{"compound": "Sc6Mg3O", "space_group": "R-3m", "method": "r2SCAN meta-GGA", "N_3d(EF) of Sc in states/(eV·Sc atom)": 1.13, "N_2p(EF) of O in states/(eV·O atom)": 0.045}
{"compound": "Ba3Rh8B6", "space_group": "Fmmm", "method": "r2SCAN meta-GGA", "N_5d(EF) of Ba in states/(eV·Ba atom)": 0.13, "N_4d(EF) of Rh in states/(eV·Rh atom)": 0.27, "N_2p(EF) of B in states/(eV·B atom)": 0.25}
{"compound": "CuPtSe4", "space_group": "C2/m", "method": "r2SCAN+rVV10", "N_3d(EF) of Cu in states/(eV·Cu atom)": 0.30, "N_5d(EF) of Pt in states/(eV·Pt atom)": 0.19, "N_4p(EF) of Se in states/(eV·Se atom)": 0.47}
{"compound": "RhIr2Cu", "space_group": "P4mm", "method": "r2SCAN meta-GGA", "N_4d(EF) of Rh in states/(eV·Rh atom)": 0.79, "N_5d(EF) of Ir in states/(eV·Ir atom)": 0.76, "N_3d(EF) of Cu in states/(eV·Cu atom)": 0.25}
{"compound": "ScZrNi2", "space_group": "Amm2", "method": "r2SCAN meta-GGA", "N_3d(EF) of Sc in states/(eV·Sc atom)": 0.63, "N_4d(EF) of Zr in states/(eV·Zr atom)": 0.80, "N_3d(EF) of Ni in states/(eV·Ni atom)": 0.25}
{"compound": "TbHg", "space_group": "Pm-3m", "method": "r2SCAN meta-GGA", "N_5d(EF) of Tb in states/(eV·Tb atom)": 1.24, "N_5d(EF) of Hg in states/(eV·Hg atom)": 0.039}
{"compound": "GaAl5", "space_group": "Cmmm", "method": "r2SCAN meta-GGA", "N_4s(EF) of Ga in states/(eV·Ga atom)": 0.12, "N_4p(EF) of Ga in states/(eV·Ga atom)": 0.22, "N_3p(EF) of Al in states/(eV·Al atom)": 0.23}
{"compound": "LaPd2Ga3", "space_group": "P6/mmm", "method": "r2SCAN meta-GGA", "N_5d(EF) of La in states/(eV·La atom)": 0.57, "N_4f(EF) of La in states/(eV·La atom)": 0.079, "N_4d(EF) of Pd in states/(eV·Pd atom)": 0.19, "N_4s(EF) of Ga in states/(eV·Ga atom)": 0.029, "N_4p(EF) of Ga in states/(eV·Ga atom)": 0.34}
{"compound": "Tl2CeU2Se6", "space_group": "C2/m", "method": "r2SCAN+rVV10", "N_4p(EF) of Se in states/(eV·Se atom)": 0.020}
{"compound": "Ca8As5S", "space_group": "I-4", "method": "r2SCAN+rVV10", "N_3d(EF) of Ca in states/(eV·Ca atom)": 0.18, "N_4s(EF) of As in states/(eV·As atom)": 0.003, "N_4p(EF) of As in states/(eV·As atom)": 0.96, "N_3p(EF) of S in states/(eV·S atom)": 0.074}
{"compound": "Sn2PTe", "space_group": "R-3m", "method": "r2SCAN+rVV10", "N_5s(EF) of Sn in states/(eV·Sn atom)": 0.22, "N_5p(EF) of Sn in states/(eV·Sn atom)": 0.22, "N_3p(EF) of P in states/(eV·P atom)": 0.50, "N_5s(EF) of Te in states/(eV·Te atom)": 0.016, "N_5p(EF) of Te in states/(eV·Te atom)": 0.52}
{"compound": "Sc6InS4", "space_group": "Cmcm", "method": "r2SCAN meta-GGA", "N_3d(EF) of Sc in states/(eV·Sc atom)": 0.82, "N_5s(EF) of In in states/(eV·In atom)": 0.017, "N_5p(EF) of In in states/(eV·In atom)": 0.23, "N_3p(EF) of S in states/(eV·S atom)": 0.040}
{"compound": "Cd2InBi5", "space_group": "Cm", "method": "r2SCAN+rVV10", "N_4d(EF) of Cd in states/(eV·Cd atom)": 0.008, "N_5s(EF) of In in states/(eV·In atom)": 0.18, "N_5p(EF) of In in states/(eV·In atom)": 0.21, "N_6s(EF) of Bi in states/(eV·Bi atom)": 0.028, "N_6p(EF) of Bi in states/(eV·Bi atom)": 0.43}
{"compound": "LiPd2Au5", "space_group": "I4/mmm", "method": "r2SCAN meta-GGA", "N_4d(EF) of Pd in states/(eV·Pd atom)": 0.33, "N_5d(EF) of Au in states/(eV·Au atom)": 0.086}
{"compound": "MnIr6Ga5", "space_group": "Immm", "method": "r2SCAN meta-GGA", "N_3d(EF) of Mn in states/(eV·Mn atom)": 0.15, "N_5d(EF) of Ir in states/(eV·Ir atom)": 0.22, "N_4s(EF) of Ga in states/(eV·Ga atom)": 0.009, "N_4p(EF) of Ga in states/(eV·Ga atom)": 0.052}
{"compound": "Mg6Pd5As", "space_group": "Immm", "method": "r2SCAN meta-GGA", "N_4d(EF) of Pd in states/(eV·Pd atom)": 0.16, "N_4s(EF) of As in states/(eV·As atom)": 0.029, "N_4p(EF) of As in states/(eV·As atom)": 0.42}
{"compound": "La3Mg4Sn4", "space_group": "Immm", "method": "r2SCAN meta-GGA", "N_5d(EF) of La in states/(eV·La atom)": 0.80, "N_4f(EF) of La in states/(eV·La atom)": 0.079, "N_5s(EF) of Sn in states/(eV·Sn atom)": 0.026, "N_5p(EF) of Sn in states/(eV·Sn atom)": 0.16}
{"compound": "YScZn6", "space_group": "P4/mmm", "method": "r2SCAN meta-GGA", "N_4d(EF) of Y in states/(eV·Y atom)": 0.58, "N_3d(EF) of Sc in states/(eV·Sc atom)": 0.68, "N_3d(EF) of Zn in states/(eV·Zn atom)": 0.008}
{"compound": "La8CoIn2", "space_group": "C2/m", "method": "r2SCAN meta-GGA", "N_5d(EF) of La in states/(eV·La atom)": 0.90, "N_4f(EF) of La in states/(eV·La atom)": 0.11, "N_3d(EF) of Co in states/(eV·Co atom)": 0.50, "N_5s(EF) of In in states/(eV·In atom)": 0.016, "N_5p(EF) of In in states/(eV·In atom)": 0.25}
{"compound": "Ti4Nb4Zn", "space_group": "I4/mmm", "method": "r2SCAN meta-GGA", "N_3d(EF) of Ti in states/(eV·Ti atom)": 1.33, "N_4d(EF) of Nb in states/(eV·Nb atom)": 0.93, "N_3d(EF) of Zn in states/(eV·Zn atom)": 0.016}
{"compound": "HfPdAl2", "space_group": "P4/mmm", "method": "r2SCAN meta-GGA", "N_5d(EF) of Hf in states/(eV·Hf atom)": 0.53, "N_4d(EF) of Pd in states/(eV·Pd atom)": 0.13, "N_3p(EF) of Al in states/(eV·Al atom)": 0.17}
{"compound": "CaScB4", "space_group": "P6/mmm", "method": "r2SCAN meta-GGA", "N_3d(EF) of Ca in states/(eV·Ca atom)": 0.18, "N_3d(EF) of Sc in states/(eV·Sc atom)": 0.32, "N_2p(EF) of B in states/(eV·B atom)": 0.14}
{"compound": "SrMgAl4", "space_group": "P6/mmm", "method": "r2SCAN meta-GGA", "N_4d(EF) of Sr in states/(eV·Sr atom)": 0.63, "N_3p(EF) of Al in states/(eV·Al atom)": 0.41}
{"compound": "Zr4Ni2N", "space_group": "Fd-3m", "method": "r2SCAN meta-GGA", "N_4d(EF) of Zr in states/(eV·Zr atom)": 0.70, "N_3d(EF) of Ni in states/(eV·Ni atom)": 0.49, "N_2p(EF) of N in states/(eV·N atom)": 0.019}
{"compound": "CaLaAl2", "space_group": "Amm2", "method": "r2SCAN meta-GGA", "N_3d(EF) of Ca in states/(eV·Ca atom)": 0.51, "N_5d(EF) of La in states/(eV·La atom)": 1.09, "N_4f(EF) of La in states/(eV·La atom)": 0.078, "N_3p(EF) of Al in states/(eV·Al atom)": 0.72}
{"compound": "V3Ni4As4", "space_group": "Pm", "method": "r2SCAN meta-GGA", "N_3d(EF) of V in states/(eV·V atom)": 0.86, "N_3d(EF) of Ni in states/(eV·Ni atom)": 0.39, "N_4s(EF) of As in states/(eV·As atom)": 0.012, "N_4p(EF) of As in states/(eV·As atom)": 0.16}
{"compound": "NaLi3Ru2O6", "space_group": "C2/m", "method": "r2SCAN meta-GGA", "N_4d(EF) of Ru in states/(eV·Ru atom)": 0.35, "N_2p(EF) of O in states/(eV·O atom)": 0.039}
{"compound": "ordered Zr0.5Ti0.5Au3", "space_group": "C2/m", "method": "r2SCAN meta-GGA", "N_4d(EF) of Zr in states/(eV·Zr atom)": 0.99, "N_3d(EF) of Ti in states/(eV·Ti atom)": 1.37, "N_5d(EF) of Au in states/(eV·Au atom)": 0.084}
{"compound": "TiMoC2", "space_group": "R3m", "method": "r2SCAN meta-GGA", "N_3d(EF) of Ti in states/(eV·Ti atom)": 0.092, "N_4d(EF) of Mo in states/(eV·Mo atom)": 0.072, "N_2p(EF) of C in states/(eV·C atom)": 0.008}
{"compound": "Zr5Ru4Cu", "space_group": "P4/mmm", "method": "r2SCAN meta-GGA", "N_4d(EF) of Zr in states/(eV·Zr atom)": 0.47, "N_4d(EF) of Ru in states/(eV·Ru atom)": 0.20, "N_3d(EF) of Cu in states/(eV·Cu atom)": 0.17}
{"compound": "MnOF", "space_group": "Pm", "method": "r2SCAN+U", "N_3d(EF) of Mn in states/(eV·Mn atom)": 0.094, "N_2p(EF) of O in states/(eV·O atom)": 0.058, "N_2p(EF) of F in states/(eV·F atom)": 0.012}
{"compound": "CaIrPtGa2", "space_group": "P4/nmm", "method": "r2SCAN meta-GGA", "N_3d(EF) of Ca in states/(eV·Ca atom)": 0.24, "N_5d(EF) of Ir in states/(eV·Ir atom)": 0.32, "N_5d(EF) of Pt in states/(eV·Pt atom)": 0.23, "N_4s(EF) of Ga in states/(eV·Ga atom)": 0.069, "N_4p(EF) of Ga in states/(eV·Ga atom)": 0.37}